1. ordered In$_{0.375}$Ga$_{0.25}$Al$_{0.375}$N (space group P3m1), under uniaxial strain of +1.2% in the [11-20] direction: DFT-PBE lattice parameter a 3.312 Å, c-axis length 21.66 Å, mass density 5.420 g/cc, mean nearest-neighbour distance 1.976 Å, shortest Al nearest-neighbour distance 1.881 Å, distance from aluminum to the furthest atom in its first coordination sphere 2.001 Å
2. ordered Hf$_{0.5}$Zr$_{0.5}$ (space group P-6m2): DFT-r2SCAN lattice parameter a 3.218 Å, c-axis length 5.096 Å, mass density 9.802 g/cc, mean nearest-neighbour distance 3.153 Å, shortest Zr nearest-neighbour distance 3.153 Å, distance from zirconium to the furthest atom in its first coordination sphere 3.218 Å
3. GeSi$_2$O$_6$ (space group C222), under uniaxial strain of +1% in the [100] direction: DFT-r2SCAN lattice parameter a 5.169 Å, b lattice parameter 9.001 Å, c-axis length 5.619 Å, mass density 2.856 g/cc, mean nearest-neighbour distance 1.623 Å, shortest Si nearest-neighbour distance 1.609 Å
4. L10 FePd (space group P4/mmm): DFT-PBEsol lattice parameter a 2.670 Å, c-axis length 3.720 Å, mass density 10.16 g/cc, mean nearest-neighbour distance 2.650 Å [expt.: a = 2.73, c = 3.73 Å (L1_0, small primitive tetragonal cell)]
5. TiCu (space group R-3m): DFT-PBE lattice parameter a 2.715 Å, c-axis length 13.70 Å, mass density 6.348 g/cc, mean nearest-neighbour distance 2.715 Å [expt.: TiCu (amorphous): density = 6.25 g/cm³]
6. rhombohedral Al$_4$C$_3$ (space group R-3m), under biaxial strain of +3% in the (0001) plane: DFT-PBE lattice parameter a 3.454 Å, c-axis length 24.91 Å, mass density 2.786 g/cc, mean nearest-neighbour distance 1.996 Å, shortest C nearest-neighbour distance 1.926 Å, distance from carbon to the furthest atom in its first coordination sphere 2.228 Å [expt.: unstrained Al4C3 (D71, R-3m): a = 3.33, c = 24.94 Å; unstrained Al4C3 (hexagonal, R-3m): density = 2.95 g/cm³ (298 K)]
7. WTaSTe$_3$ (space group P3m1), at 4 GPa: rev-vdW-DF2 lattice parameter a 3.409 Å, c-axis length 13.23 Å, mass density 9.725 g/cc, mean nearest-neighbour distance 2.655 Å, shortest S nearest-neighbour distance 2.442 Å, distance from sulfur to the furthest atom in its first coordination sphere 2.442 Å
8. RuIr3O8 (space group R-3), -0.8% biaxial strain in the (0001) plane: DFT-PBE lattice parameter a 6.895 Å, c-axis length 8.554 Å, mass density 11.40 g/cc, mean nearest-neighbour distance 1.993 Å, shortest O nearest-neighbour distance 1.992 Å, distance from oxygen to the furthest atom in its first coordination sphere 2.015 Å
9. Zn$_6$S$_5$Se (space group P3m1), under biaxial strain of -0.75% in the (0001) plane: DFT-PBEsol lattice parameter a 3.791 Å, c-axis length 18.84 Å, mass density 4.472 g/cc, mean nearest-neighbour distance 2.323 Å, shortest S nearest-neighbour distance 2.306 Å, distance from sulfur to the furthest atom in its first coordination sphere 2.323 Å
10. Ba$_2$Mn$_2$Sb$_3$Bi (space group Immm), under biaxial strain of -3% in the (001) plane: DFT-PBE lattice parameter a 4.354 Å, b lattice parameter 4.424 Å, c-axis length 25.12 Å, mass density 6.580 g/cc, mean nearest-neighbour distance 3.032 Å, shortest Sb nearest-neighbour distance 2.720 Å
11. delafossite ScCuO$_2$ (space group R-3m), at 3 GPa: DFT-PBEsol lattice parameter a 3.178 Å, c-axis length 16.95 Å, mass density 4.722 g/cc, mean nearest-neighbour distance 1.881 Å, shortest Cu nearest-neighbour distance 1.809 Å, distance from copper to the furthest atom in its first coordination sphere 1.809 Å [expt.: ScCuO2 (delafossite, R-3m) at ambient pressure: a = 3.22, c = 17.099 Å]
12. wurtzite GaSb (space group P63mc): DFT-PBEsol lattice parameter a 4.307 Å, c-axis length 7.099 Å, mass density 5.576 g/cc, mean nearest-neighbour distance 2.643 Å, shortest Sb nearest-neighbour distance 2.643 Å, distance from antimony to the furthest atom in its first coordination sphere 2.655 Å [expt.: GaSb (sphalerite, F-43m): density = 5.619 g/cm³]
13. CuZr (space group Cm), under biaxial strain of +0.75% in the (001) plane: DFT-PBE lattice parameter a 6.574 Å, b lattice parameter 8.348 Å, c-axis length 5.299 Å, mass density 7.268 g/cc, mean nearest-neighbour distance 2.660 Å, shortest Zr nearest-neighbour distance 2.696 Å [expt.: unstrained CuZr (amorphous, metallic glass): density = 7.33 g/cm³]
14. Al$_3$FeCo$_2$Ni$_2$ (space group I4mm): DFT-PBEsol lattice parameter a 4.047 Å, c-axis length 11.16 Å, mass density 6.761 g/cc, mean nearest-neighbour distance 2.437 Å, shortest Co nearest-neighbour distance 2.417 Å, distance from cobalt to the furthest atom in its first coordination sphere 2.862 Å
15. AuSbAsBr (space group P3m1), at 2 GPa: DFT-PBE lattice parameter a 3.843 Å, c-axis length 22.52 Å, mass density 8.192 g/cc, mean nearest-neighbour distance 2.796 Å, Br-site bond distance averaged over the first neighbor shell 2.976 Å
16. Ti4Co7Ge6 (space group Im-3m), -1% uniaxial strain along [111]: DFT-PBEsol lattice parameter a 7.545 Å, mass density 8.040 g/cc, mean nearest-neighbour distance 2.424 Å, shortest Ti nearest-neighbour distance 2.657 Å, distance from titanium to the furthest atom in its first coordination sphere 2.720 Å, average transverse strain 0.252 %
17. SnWO$_5$ (space group Pm), under uniaxial strain of -1.2% in the [100] direction: DFT-PBEsol lattice parameter a 3.749 Å, b lattice parameter 3.777 Å, c-axis length 6.740 Å, mass density 6.708 g/cc, mean nearest-neighbour distance 1.899 Å, shortest Sn nearest-neighbour distance 1.958 Å
18. In$_4$ISe$_2$S (space group Cm): DFT-PBE lattice parameter a 11.96 Å, b lattice parameter 7.054 Å, c-axis length 8.514 Å, mass density 4.934 g/cc, mean nearest-neighbour distance 2.784 Å, conventional unit cell angle β 133.3 degrees
19. W$_8$CoNiSi$_2$ (space group P422), under biaxial strain of -4.5% in the (001) plane: DFT-PBEsol lattice parameter a 5.640 Å, c-axis length 5.040 Å, mass density 17.03 g/cc, mean nearest-neighbour distance 2.449 Å, shortest Co nearest-neighbour distance 2.443 Å, distance from cobalt to the furthest atom in its first coordination sphere 2.520 Å
20. Ba2CaV2O8 (space group R-3m): PBE+U lattice parameter a 5.813 Å, c-axis length 20.84 Å
21. TiPdSi$_2$ (space group Pmc2$_1$): DFT-PBEsol lattice parameter a 3.728 Å, b lattice parameter 4.758 Å, c-axis length 6.525 Å, mass density 6.039 g/cc, mean nearest-neighbour distance 2.442 Å, shortest Si nearest-neighbour distance 2.435 Å
22. CdZn3S2Se2 (space group Cmm2), +0.8% biaxial strain in the (100) plane: DFT-PBE lattice parameter a 7.993 Å, b lattice parameter 8.149 Å, c-axis length 5.747 Å, mass density 4.708 g/cc, mean nearest-neighbour distance 2.439 Å, shortest Zn nearest-neighbour distance 2.396 Å
23. VNbAs$_2$Cl$_2$ (space group P2/m), under biaxial strain of +1% in the (010) plane: DFT-PBEsol lattice parameter a 5.968 Å, b lattice parameter 3.247 Å, c-axis length 6.545 Å, mass density 5.240 g/cc, mean nearest-neighbour distance 2.452 Å, shortest Cl nearest-neighbour distance 2.382 Å
24. Mo$_2$CoNiSi$_8$ (space group P2/m), at 12 GPa: DFT-PBE lattice parameter a 6.244 Å, b lattice parameter 3.590 Å, c-axis length 7.544 Å, mass density 5.460 g/cc, mean nearest-neighbour distance 2.289 Å, shortest Mo nearest-neighbour distance 2.489 Å